Calculated properties

Task: estimate the r2SCAN+D3(BJ) result for the point defect Br_Te (site 8 of 8) in TiHf₂NbTe₈ (P1, No. 1) (1 of 16 replaced).
Answer: density of states within about 0.4 eV of the Fermi level 0.466 states/eV per atom